{"compound": "CaNi2Al intermetallic", "space_group": "#194", "method": "r²SCAN", "permittivity at 633 nm (ε1)": -3.3, "permittivity at 633 nm (ε2)": 10}
{"compound": "Nb3Cu4Si4", "space_group": "Immm", "method": "r²SCAN", "permittivity at 633 nm (ε1)": 11, "permittivity at 633 nm (ε2)": 21}
{"compound": "Y2IrZn", "space_group": "Amm2", "method": "r²SCAN", "permittivity at 633 nm (ε1)": -3.2, "permittivity at 633 nm (ε2)": 15}
{"compound": "LaPd5Au2 intermetallic", "space_group": "#139", "method": "r²SCAN", "permittivity at 633 nm (ε1)": -2.7, "permittivity at 633 nm (ε2)": 24}
{"compound": "ScMgAuAl intermetallic", "space_group": "#216", "method": "r²SCAN", "permittivity at 633 nm (ε1)": -3.1, "permittivity at 633 nm (ε2)": 11}
{"compound": "ScMgPd intermetallic", "space_group": "#63", "method": "r²SCAN", "permittivity at 633 nm (ε1)": -4.2, "permittivity at 633 nm (ε2)": 11}
{"compound": "zinc indium antimonide (Zn3InSb3)", "space_group": "#148", "method": "r²SCAN+rVV10", "permittivity at 633 nm (ε1)": 8.2, "permittivity at 633 nm (ε2)": 17}
{"compound": "Mg6Rh5Ir intermetallic", "space_group": "#71", "method": "r²SCAN", "permittivity at 633 nm (ε1)": -6.5, "permittivity at 633 nm (ε2)": 9.6}